Calculated properties

At the PBE0 level, the Si(Hf)-Ta(Hf) associate in o-hafnia [Pca2_1] (remark: some electrons of Si_Hf–Ta_Hf(-6) may be the host's own; Si_Hf–Ta_Hf(-6) may not be converged; the host may rearrange around Si_Hf–Ta_Hf(-6)) shows a metastable (5−/6−) CTL above the VBM of 6.10 eV.